Calculated properties

[GGA-PBEsol] tetragonal MoNi₈ (space group I4/mmm, No. 139), (301) slab, no spin: surface energy γ = 2.50 J/m^2
[r²SCAN] triclinic Sr₄SnN₄ (space group P1̄, No. 2), (011) slab: surface energy γ = 0.86 J/m^2
[r2SCAN+rVV10] trigonal potassium scandium double molybdate (space group P3̄m1, No. 164), (101̄3) slab: surface energy γ = 0.48 J/m^2
[r²SCAN] orthorhombic Mn₆CoRu (space group Cmmm, No. 65), (111) slab: surface energy γ = 2.23 J/m^2